DFT results

* AlInGa2O6 (space group Cm): GGA-PBE (remark: doubtful) hole mass (harmonic mean over directions) 0.788 m_e
* MgGeZnO3 (space group P3m1): GGA-PBE hole mass (harmonic mean over directions) 4.572 m_e
* SnSi4C5 (space group P3m1): GGA-PBE hole mass (harmonic mean over directions) 0.607 m_e, shear modulus (Hill average) 149.2 GPa, Young's modulus (Hill average) 353.9 GPa, elastic constant C11 409.1 GPa, elastic constant C12 90.18 GPa
* WSSe (space group P3m1), +2.4% biaxial strain in the (0001) plane: rev-vdW-DF2 hole mass (harmonic mean over directions) 0.779 m_e, energy relative to the unstrained cell 17.11 meV/atom, mean in-plane stress, positive in tension 5.646 GPa
* Sc2InAlO6 (space group P-6m2): mBJ (remark: doubtful) hole mass (harmonic mean over directions) 1.843 m_e
* GeTiO3 (space group P4mm): GGA-PBEsol hole mass (harmonic mean over directions) 0.611 m_e
* SnSSe, sheet: GGA-PBE hole mass (harmonic mean over directions) 0.472 m_e
* HfSiC2 (space group P63mc): GGA-PBEsol hole mass (harmonic mean over directions) 1.261 m_e